DFT results

ωB97X-D3(BJ) run on transition state for the gas-phase protolysis reaction SiH2IOCH3 + CH3OH → SiH2(OCH3)2 + HI, singlet PES finished: r(Si–I) for the bond being broken = 2.71 Å, order of the breaking silicon-iodine bond from Mayer analysis = 0.73, r(H–O) for the bond being broken = 0.98 Å, order of the breaking hydrogen-oxygen bond from Mayer analysis = 0.86, Si-O distance (forming bond) = 1.88 Å, Mayer bond order of the forming Si-O bond = 0.63
ωB97X-D3(BJ) run on the transition state of the gas-phase ligand exchange SiH2I2 + Si(CH3)3(N(CH3)2) → SiH2IN(CH3)2 + SiI(CH3)3, singlet path finished: r(Si–I) for the bond being broken = 2.80 Å, order of the breaking silicon-iodine bond from Mayer analysis = 0.52, r(Si–N) for the bond being broken = 2.07 Å, order of the breaking silicon-nitrogen bond from Mayer analysis = 0.60, Si-N distance (forming bond) = 1.84 Å, Mayer bond order of the forming Si-N bond = 0.81